DFT results

| Compound | Space group | Method | Result |
|---|---|---|---|
| BaCoIrO6 | P312 | PET-OMat-S (machine-learned potential) | V/N 14.6 Å3/atom |
| CsKCaH4 | I4mm | DFT (PBEsol) | static dielectric constant 14.4 |